Calculated properties

| formula | system | functional | remark | q<sub>stable</sub> at E<sub>F</sub> = E<sub>VBM</sub> of orthorhombic Hf<sub>0.5</sub>Zr<sub>0.5</sub>O<sub>2</sub> [e] | stable charge q for E<sub>F</sub> at the CBM of orthorhombic Hf<sub>0.5</sub>Zr<sub>0.5</sub>O<sub>2</sub> [e] |
|---|---|---|---|---|---|
| interstitial O near the interface of orthorhombic Hf0.5Zr0.5O2(100) on amorphous Al2O3 | 4.7 Å into the orthorhombic Hf0.5Zr0.5O2 from interface 2, bonded to 1 Hf + 2 Zr at charge 0, bonded to 2 Hf + 2 Zr at charge -2 | TASK | one site in one model; shallow levels aren't counted; the defect moves or rebonds away from this site; its depth differs with its charge | 0.00 | -2 |
| V_O–F complex near the o-Hf<sub>0.5</sub>Zr<sub>0.5</sub>O<sub>2</sub>(100)/a-SiO<sub>2</sub> interface | 5.9 Å into the orthorhombic Hf0.5Zr0.5O2 from interface 1 | HISS | one site in one model; shallow levels aren't counted | 1 | 0.00 |